DFT results

At the r²SCAN level, a Ga atom (bonded to 4 O; 3.71 Å from the defect) at an O vacancy holding one H (charge +1; as H on metal; the missing O was bonded to 1 Ga and 2 Zn; nearest metals Ga at 1.7 Å, Zn at 1.8 Å, Zn at 2.4 Å, Zn at 3.3 Å and Zn at 3.4 Å) in amorphous InGaZnO4 of low density (5.53 g/cm³) (remark: such values missed their lab check; a learned potential made the glass) shows a C_Q (e²qQ/h) of ⁷¹Ga of 24.7 MHz and an electric field gradient asymmetry parameter of 0.26.

According to ωB97X-D3(BJ), gaseous BFI2⁺ (doublet, rearranged, cation of: fluorodiiodoborane) has an ω_1 (harmonic, 6 modes in ascending order) of 124 cm^-1, an ω_2 (harmonic, 6 modes in ascending order) of 229 cm^-1, an ω_3 (harmonic, 6 modes in ascending order) of 376 cm^-1, an ω_4 (harmonic, 6 modes in ascending order) of 398 cm^-1, an ω_5 (harmonic, 6 modes in ascending order) of 615 cm^-1 and an ω_6 (harmonic, 6 modes in ascending order) of 1479 cm^-1.

According to HSE06+rVV10 on r²SCAN+rVV10 geometries, one Li atom on free-standing monolayer 1T-PtSe2 with one Pt vacancy (remark: the same calculation in r2SCAN+rVV10 missed its lab check; a much deeper state that heals the lattice may be missing; a lower state that displaces an atom of the sheet isn't counted) has an adsorption energy at the most stable site, relative to the isolated atom (positive = bound) of 2.93 eV and an energy at the global minimum site vs. adatom on the pristine sheet of -0.93 eV.

According to HSE06, a Si vacancy near the interface of pseudomorphic Si0.75Ge0.25 on Si(001) (0.7 Å into the Si0.75Ge0.25 from interface 1, at a site bonded to 1 Ge + 3 Si) (remark: one site in one model) has a total spin magnetisation in charge state -2 of 0.00 μ_B and a minimum Si–Si distance across the vacancy (q = -2) of 2.59 Å.